Computed values

r2SCAN+rVV10 gives a surface Al atom (bonded to 3 N, and to F of the adsorbate; 2.0 Å below the adsorbate-free surface's top heavy atom) beside reacted F2 (split into HF (with H from the slab, with no bond to the surface) and F (on Al)) on AlN(0001) with NH2 (θ = 3/4) and NH3 (θ = 1/4) coadsorbed on separate top-layer Al atoms (surface coverage 1.00 nm⁻²) (remark: the slab has an unscreened polarization field; other products may be lower) a distance from Al to its nearest bonded N neighbour of 1.87 Å, a maximum Al–N bond length of 1.88 Å and an Al–F bond length to the adsorbate of 1.73 Å.